DFT results

Task: estimate the HSE12s result for Cu5Ir (R32).
Answer: calculated energy band gap 0.00 eV

Task: estimate the LDA result for CoHfSi2V (I-4m2).
Answer: calculated energy band gap 0.00 eV

Q: What does MS1 give for Mo3Ru2V4 (P-3m1) (8 GPa)?
A: The calculated energy band gap is 0.00 eV.

Q: What does r2SCAN+rVV10 give for Br4NbOTl (C2) (+1.6% biaxial (010) strain at constant perpendicular cell length)?
A: The calculated energy band gap is 1.39 eV.